Simulation summary

- amorphous InGaZnO4, O atom (bonded to 1 In, 1 Ga and 1 Zn; 3.86 Å from the defect) at interstitial H (charge -1; as H on metal; nearest metals In at 1.9 Å, In at 2.2 Å, Ga at 2.6 Å, Ga at 2.6 Å and Zn at 2.8 Å): r2SCAN meta-GGA (remark: such values missed their lab check; a learned potential made the glass; usually not the lowest form at this charge) quadrupole coupling C_Q of ¹⁷O 4.19 MHz, field-gradient asymmetry η 0.47
- amorphous 4:2:3 indium-gallium-zinc oxide, O atom (bonded to 2 In and 1 Ga; 2.67 Å from the defect) at interstitial H (charge -1; as H on metal; nearest metals Ga at 1.6 Å, Zn at 2.0 Å, In at 2.7 Å, Zn at 3.0 Å and Zn at 3.3 Å): HSE06 on r2SCAN geometries (remark: such values missed their lab check; a learned potential made the glass; usually not the lowest form at this charge) quadrupole coupling C_Q of ¹⁷O 5.48 MHz
- amorphous 1:2:1 indium-gallium-zinc oxide, O atom (bonded to 2 Ga and 1 Zn; 3.07 Å from the defect) at interstitial H (charge +1; as a hydroxyl; nearest metals Zn at 2.4 Å, Zn at 2.5 Å, Zn at 2.7 Å, Ga at 3.1 Å and Ga at 3.1 Å): r2SCAN meta-GGA (remark: such values missed their lab check; a learned potential made the glass) quadrupole coupling C_Q of ¹⁷O 4.19 MHz, field-gradient asymmetry η 0.84
- amorphous In-Zn mixed oxide with a molar In-to-Zn ratio of 1:1, O atom (bonded to 1 In and 3 Zn; 2.68 Å from the defect) at an O vacancy holding two H (charge 0; as two H on metals; the missing O was bonded to 3 In and 1 Zn; nearest metals Zn at 1.9 Å, In at 2.1 Å, In at 2.2 Å, In at 2.7 Å and Zn at 3.2 Å): LAK on r2SCAN geometries (remark: such values missed their lab check; a learned potential made the glass) quadrupole coupling C_Q of ¹⁷O -1.45 MHz
- amorphous 1:1:4 indium-gallium-zinc oxide, O atom (bonded to 1 Ga and 3 Zn; 2.94 Å from the defect) at an O vacancy holding two H (charge +2; as one H on metal and a hydroxyl; the missing O was bonded to 2 Ga and 1 Zn; nearest metals Ga at 1.8 Å, Zn at 1.9 Å, Ga at 2.0 Å, Ga at 3.2 Å and Ga at 3.4 Å): LAK on r2SCAN geometries (remark: such values missed their lab check; a learned potential made the glass) quadrupole coupling C_Q of ¹⁷O -2.97 MHz
- amorphous In-Ga oxide (In:Ga = 1:2), O atom (bonded to 3 Ga; 3.58 Å from the defect) at an O vacancy (charge 0; the missing O was bonded to 4 Ga; nearest metals Ga at 1.8 Å, Ga at 2.1 Å, Ga at 2.3 Å, Ga at 2.3 Å and Ga at 3.2 Å): LAK on r2SCAN geometries (remark: such values missed their lab check; a learned potential made the glass) quadrupole coupling C_Q of ¹⁷O 5.75 MHz
- amorphous 3:1:2 indium-gallium-zinc oxide, O atom (bonded to 1 In, 1 Ga and 2 Zn; 3.42 Å from the defect) at an O vacancy (charge +2; the missing O was bonded to 1 In, 1 Ga and 2 Zn; nearest metals Zn at 2.3 Å, In at 2.7 Å, Zn at 2.7 Å, Ga at 2.9 Å and Ga at 3.3 Å): LAK on r2SCAN geometries (remark: such values missed their lab check; a learned potential made the glass) quadrupole coupling C_Q of ¹⁷O -2.56 MHz
- amorphous 1:3:2 indium-gallium-zinc oxide, O atom (bonded to 2 In and 1 Ga; 2.89 Å from the defect) at interstitial H (charge -1; as a hydroxyl; nearest metals Zn at 2.3 Å, Ga at 2.4 Å, Ga at 2.4 Å, In at 2.8 Å and In at 3.2 Å): r2SCAN meta-GGA (remark: such values missed their lab check; a learned potential made the glass; metals trap two of the electrons, and in HSE06 such forms are almost never as stable as charge +1; includes a lasting rearrangement of the glass) quadrupole coupling C_Q of ¹⁷O 5.70 MHz, field-gradient asymmetry η 0.40
- amorphous In-Ga mixed oxide with a molar In-to-Ga ratio of 1:1, O atom (neighbours Ga at 1.86 Å (which has 5 O), In at 2.08 Å (5 O), In at 2.13 Å (6 O), In at 2.48 Å (6 O); 2.78 Å from the defect) at an O vacancy holding two H (charge 0; as two H on metals; the missing O was bonded to 1 In and 2 Ga; nearest metals Ga at 1.8 Å, In at 2.1 Å, Ga at 2.9 Å, Ga at 3.0 Å and Ga at 3.3 Å): HSE06 on r2SCAN geometries (remark: such values missed their lab check; a learned potential made the glass; includes a lasting rearrangement of the glass) quadrupole coupling C_Q of ¹⁷O 3.11 MHz, field-gradient asymmetry η 0.46
- amorphous 2:2:1 indium-gallium-zinc oxide, O atom (neighbours Ga at 1.82 Å (which has 4 O), Ga at 1.88 Å (6 O), Ga at 2.07 Å (5 O); 2.54 Å from the defect) at interstitial H (charge -1; as H on metal; nearest metals Ga at 1.8 Å, In at 2.0 Å, In at 2.7 Å, In at 3.0 Å and Ga at 3.0 Å): HSE06 on r2SCAN geometries (remark: such values missed their lab check; a learned potential made the glass; usually not the lowest form at this charge) quadrupole coupling C_Q of ¹⁷O 5.44 MHz, field-gradient asymmetry η 0.29
- amorphous 5:1:3 indium-gallium-zinc oxide, O atom (bonded to 2 In and 2 Zn; 3.12 Å from the defect) at interstitial H (charge +1; as a hydroxyl; nearest metals In at 2.5 Å, In at 2.7 Å, Zn at 2.8 Å, In at 2.9 Å and In at 3.0 Å): r2SCAN meta-GGA (remark: such values missed their lab check; a learned potential made the glass; the sign means little, as η is near 1) quadrupole coupling C_Q of ¹⁷O 3.12 MHz, field-gradient asymmetry η 0.92
- amorphous In-Zn mixed oxide with a molar In-to-Zn ratio of 1:3, O atom (bonded to 2 In and 2 Zn at 1.95 to 2.20 Å), non-defective cell, melt-quench realization 1: HSE06 on r2SCAN geometries (remark: such values missed their lab check; a learned potential made the glass) quadrupole coupling C_Q of ¹⁷O 2.90 MHz